DFT results

Q: What does r²SCAN give for CsRbAu2 (Amm2)?
A: The lattice constant a is 4.943 Å, the b is 4.933 Å, the cell parameter along the c axis is 12.53 Å, the calculated density is 6.655 g cm⁻³, the average nearest-neighbor distance ⟨dNN⟩ is 3.231 Å and the separation of the closest pair of atoms is 2.920 Å.

Task: estimate the r²SCAN result for the (10-10) surface of Al5Si (P-62m) (8.4 Å film).
Answer: average nearest-neighbor distance ⟨dNN⟩ 2.717 Å, slab thickness between the outermost nuclei 6.932 Å and separation of the closest pair of atoms 2.695 Å